First-principles data

tetragonal Nb$_2$SrLi$_2$O$_7$ (space group I4/mmm, #139), ε$_{biax}$ = +1% in the (001) plane | PET-OMat-S (machine-learned potential) | energy relative to the unstrained cell 2.293 meV/atom | mean in-plane stress, positive in tension 2.956 GPa
tetragonal Ni$_3$Co$_3$FeMn (space group P$\bar{4}$m2, #115), ε$_{biax}$ = +3.6% in the (001) plane | MEAM (force field) | energy relative to the unstrained cell 19.98 meV/atom | mean in-plane stress, positive in tension 7.280 GPa
trigonal GeBi$_3$SbTe$_7$ (space group P3m1, #156), ε$_{biax}$ = -3% in the (0001) plane | rev-vdW-DF2 | energy relative to the unstrained cell 13.58 meV/atom | mean in-plane stress, positive in tension -2.197 GPa
PtHfS$_4$, two-dimensional (2D) nanosheet, +1% equibiaxial in-plane strain | PBEsol | energy relative to the unstrained cell 1.546 meV/atom | mean in-plane stress, positive in tension 0.817 N/m
trigonal ordered Cd$_{0.5}$Zn$_{0.5}$S (space group P3m1, #156), (0001)-plane biaxial strain: +2%, cell clamped out of plane | PET-MAD-S 1.6 (machine-learned potential) | energy relative to the unstrained cell 7.582 meV/atom | mean in-plane stress, positive in tension 2.612 GPa
La2TaAsO8 (space group Cm), -3% biaxial strain in the (001) plane, other dimensions held | PBEsol (remark: doubtful) | energy relative to the unstrained cell 23.40 meV/atom
orthorhombic C (space group Fmmm, #69), -1% uniaxial strain parallel to [100] | optB88-vdW | energy relative to the unstrained cell 2.831 meV/atom | uniaxial stress, positive in tension -10.28 GPa
orthorhombic SnGeSi$_2$O$_8$ (space group Cmm2, #35), ε$_{biax}$ = -2% in the (001) plane | MACE-MPA-0 (machine-learned potential) | energy relative to the unstrained cell 9.871 meV/atom | mean in-plane stress, positive in tension -8.707 GPa
monoclinic InCo$_2$Sb (space group P2$_1$, #4), +0.75% uniaxial strain parallel to [001] | r2SCAN | energy relative to the unstrained cell 0.294 meV/atom | uniaxial stress, positive in tension 0.874 GPa
wurtzite ZnTe (space group P6$_3$mc, #186), (0001)-plane biaxial strain: +1%, cell clamped out of plane | MACE-MPA-0+D3(BJ) (machine-learned potential) | energy relative to the unstrained cell 2.162 meV/atom | mean in-plane stress, positive in tension 1.181 GPa
orthorhombic Cd$_2$Mg$_2$SeTe$_3$ (space group Fmm2, #42), ε$_{biax}$ = +1.6% in the (001) plane | PET-OMAD-S+D3(BJ) (machine-learned potential) | energy relative to the unstrained cell 1.489 meV/atom | mean in-plane stress, positive in tension 0.482 GPa
kalsilite (KAlSiO4) (space group P63), -1% biaxial strain in the (0001) plane | PBEsol | energy relative to the unstrained cell 1.258 meV/atom | mean in-plane stress, positive in tension -1.211 GPa
hexagonal Re$_3$N (space group P$\bar{6}$m2, #187), ε$_{biax}$ = +3% in the (11$\bar{2}$0) plane | PBEsol | energy relative to the unstrained cell 54.05 meV/atom | mean in-plane stress, positive in tension 22.96 GPa
cubic InAs (space group F$\bar{4}$3m, #216), (001)-plane biaxial strain: -4.5%, cell clamped out of plane | PBEsol+D3 | energy relative to the unstrained cell 50.25 meV/atom | mean in-plane stress, positive in tension -7.148 GPa
BaSr2MgGe2O8 (space group P-3m1), -1.5% biaxial strain in the (0001) plane | rigid-ion Morse (force field) | energy relative to the unstrained cell 3.889 meV/atom | mean in-plane stress, positive in tension -2.974 GPa
chalcopyrite SnZnSb$_2$, ε$_{biax}$ = +1.2% in the (001) plane | SevenNet-0 (machine-learned potential) | energy relative to the unstrained cell 0.974 meV/atom | mean in-plane stress, positive in tension 0.402 GPa
orthorhombic AlB$_7$N$_8$ (space group Cmm2, #35), -1% uniaxial strain parallel to [001] | GFN1-xTB (tight binding) | energy relative to the unstrained cell 1.852 meV/atom | uniaxial stress, positive in tension -5.821 GPa
InGa3AlSb5 (space group Imm2), +1.2% biaxial strain in the (001) plane | PBE (remark: doubtful) | energy relative to the unstrained cell 1.727 meV/atom
trigonal AlGaInAs$_3$ (space group P3m1, #156), ε$_{biax}$ = -3% in the (0001) plane | PBE | energy relative to the unstrained cell 20.55 meV/atom | mean in-plane stress, positive in tension -4.401 GPa
CoAuSi4 (space group R-3m), +1.6% biaxial strain in the (10-10) plane | PET-OMAD-S (machine-learned potential) | energy relative to the unstrained cell 4.347 meV/atom | mean in-plane stress, positive in tension 2.977 GPa
orthorhombic Y$_3$GeN$_3$O$_2$ (space group Fmm2, #42), (001)-plane biaxial strain: +1.5%, cell clamped out of plane | CHGNet 0.3.0 (machine-learned potential) | energy relative to the unstrained cell 4.850 meV/atom | mean in-plane stress, positive in tension 3.789 GPa
monoclinic GaIn$_3$P$_2$As$_2$ (space group Cm, #8), ε$_{biax}$ = -0.8% in the (010) plane | WC | energy relative to the unstrained cell 1.194 meV/atom | mean in-plane stress, positive in tension -1.016 GPa
hexagonal Co$_6$WTa (space group P$\bar{6}$m2, #187), ε$_{biax}$ = -0.75% in the (11$\bar{2}$0) plane | PET-OMat-S (machine-learned potential) | energy relative to the unstrained cell 1.945 meV/atom | mean in-plane stress, positive in tension -3.563 GPa
tetragonal NiCo$_3$Si$_8$ (space group I4/mmm, #139), under uniaxial strain of +1.5% in the [110] direction, other dimensions fixed | GFN1-xTB (tight binding) | energy relative to the unstrained cell 1.972 meV/atom | uniaxial stress, positive in tension 2.901 GPa